Computed values

Ru3Si [Fm-3m] by r2SCAN+rVV10 -> formation energy from the elements -0.01 eV/atom
K2TaNbO6 [Fm-3m] by RPA@r2SCAN -> formation energy from the elements -2.78 eV/atom
Pd5Al [P4/mmm] by HSE (remark: doubtful: it includes the strain energy of another functional's geometry) -> formation energy from the elements -0.49 eV/atom
HgInPSe [R3m] by PBEsol+D3(BJ) (remark: doubtful: it includes the strain energy of another functional's geometry) -> formation energy from the elements -0.16 eV/atom